Computed values

Crystal & Space group & System & Functional & Remark & Substitutional energy [eV] \\
\hline
Sr$_2$CaNAs & No. 74 & $\mathrm{S_{As}}$ center, on 1 of 6 sublattice sites & r2SCAN+D3(BJ) & - & -0.25 \\
Ca-In compound Ca$_5$In$_2$ & No. 15 & $\mathrm{Zn_{In}}$ center, on 1 of 8 sublattice sites & HSE06 hybrid DFT & - & 1.19 \\
tetragonal AgInSe$_{2}$ & - & Be dopant on an Ag site, sublattice concentration 1/8 & SevenNet-l3i5 (machine-learned potential) & - & -0.63 \\
silver indium gallium selenide Ag$_3$In$_2$GaSe$_6$ & No. 5 & $\mathrm{Cd_{In}}$ center (site 1 of 3), on 1 of 4 sublattice sites & DFT (PBEsol) & - & 0.61 \\
magnesium cadmium zinc telluride MgCdZn$_2$Te$_4$ & No. 156 & $\mathrm{Bi_{Te}}$ center (next to 4 Zn), on 1 of 16 sublattice sites & DFT-LDA & doubtful: it includes the strain energy of another functional's geometry & 1.80 \\
Pt-Ag-In compound Pt$_6$AgIn & No. 123 & $\mathrm{Ni_{Ag}}$ center, on 1 of 4 sublattice sites & r2SCAN meta-GGA & - & -0.14 \\
cesium sodium tungsten fluoride Cs$_2$NaWF$_6$ & No. 225 & $\mathrm{Rb_{Cs}}$ center, on 1 of 6 sublattice sites & DFT (PBEsol) & - & 0.07 \\
La$_6$BiSb$_3$Te$_2$ & No. 2 & $\mathrm{Y_{La}}$ center (next to 1 Bi, 3 Sb and 2 Te), on 1 of 18 sublattice sites & MACE-MPA-0 (machine-learned potential) & - & 0.45 \\
Pd-Cu-Zn compound PdCu$_5$Zn$_6$ & No. 12 & $\mathrm{Au_{Zn}}$ center (next to 6 Cu, 2 Pd and 4 Zn), on 1 of 18 sublattice sites & OFR2 & doubtful: it includes the strain energy of another functional's geometry & 0.12 \\
ordered Sn$_{0.8}$Ge$_{0.2}$Se$_2$ & No. 164 & $\mathrm{In_{Sn}}$ center (site 2 of 2), on 1 of 12 sublattice sites & rVV10 & doubtful: it relaxed to a cell whose proportions differ from the given one's by over 8% & 0.23 \\
Zr$_2$Al$_2$Si$_2$C$_5$ & No. 166 & $\mathrm{Ge_{C}}$ center (4-fold site), on 1 of 15 sublattice sites & r2SCAN meta-GGA & - & 4.77 \\
Hf-Ru-Zn compound Hf$_5$RuZn$_4$ & No. 123 & $\mathrm{Nb_{Hf}}$ center (site 1 of 3), on 1 of 20 sublattice sites & HSE06 hybrid DFT & doubtful: it includes the strain energy of another functional's geometry & 0.68 \\
BeSe (beryllium selenide) & No. 164 & $\mathrm{S_{Se}}$ center, on 1 of 18 sublattice sites & HSE06+D3(BJ) & doubtful: it includes the strain energy of another functional's geometry & -0.58 \\
magnesium indium tin arsenide MgIn$_2$SnAs$_4$ & No. 121 & $\mathrm{Bi_{Mg}}$ center, on 1 of 5 sublattice sites & revTPSS & doubtful: it includes the strain energy of another functional's geometry & 2.72 \\
magnesium silver indium sulfide Mg$_2$AgInS$_4$ & No. 121 & $\mathrm{Bi_{Mg}}$ center, on 1 of 10 sublattice sites & r2SCAN+rVV10 & - & 4.68 \\
W-Mo-Pt compound W$_2$Mo$_7$Pt$_3$ & No. 6 & $\mathrm{Ti_{Mo}}$ center (site 3 of 4), on 1 of 14 sublattice sites & HSE06 hybrid DFT & - & -0.71 \\